PBEsol on r2SCAN+rVV10 geometries predicts that a substrate-free ZrO2 film with a thickness of 3 cation layers, cut parallel to the (110) plane of the polar Pca21 crystal (bulk polarization along c, pristine surfaces) (remark: not checked against measurements; the film left that phase as it relaxed, and what it became depends on the search) has a slab energy in excess of the bulk crystal divided by the total area of both surfaces of 1.465 J/m², a relative energy with the bulk monoclinic (P21/c) phase set to zero of 1185.4 meV per cation and an unsigned vacuum potential jump ΔV_vac between opposite faces of 0.00 eV.